First-principles data

With r2SCAN, we obtain for Rh on Zr's site in monoclinic ZrO2 (P21/c) (charge -3) (remark: such values missed their lab check, which had only other elements) a Zr 3d binding energy shift relative to defect-free bulk in the initial-state approximation (single atom 2.7 Å from the defect centre) of -0.71 eV, a Zr 3d binding energy shift relative to defect-free bulk in the initial-state approximation (single atom 3.0 Å from the defect centre) of -0.59 eV, a Zr 3d binding energy shift relative to defect-free bulk in the initial-state approximation (single atom 3.5 Å from the defect centre) of -0.49 eV, a mean initial-state Zr 3d binding energy shift of 2 atoms at 3.6 Å from the defect centre, relative to the pristine crystal of -0.66 eV, a Zr 3d binding energy shift relative to defect-free bulk in the initial-state approximation (single atom 3.8 Å from the defect centre) of -0.65 eV and a Zr 3d binding energy shift relative to defect-free bulk in the initial-state approximation (single atom 4.1 Å from the defect centre) of -0.76 eV.